HISS run on defect complex of an oxygen vacancy and an added sulfur atom near the a-SiO2/a-InGaZnO4 heterointerface (model 2), 3.2 Å into the amorphous InGaZnO4 from interface 1 (remark: one site in one model; shallow levels aren't counted) finished: only stable charge state within the gap of amorphous InGaZnO4 = 0.00 e
r2SCAN meta-GGA run on oxygen vacancy with 2 incorporated fluorine atoms near the interface of amorphous Al2O3 on amorphous InGaZnO4, 0.6 Å into the amorphous Al2O3 from interface 1 (remark: one site in one model; shallow levels aren't counted; includes a wider rearrangement of the stack) finished: only stable charge state within the gap of amorphous InGaZnO4 = 0.00 e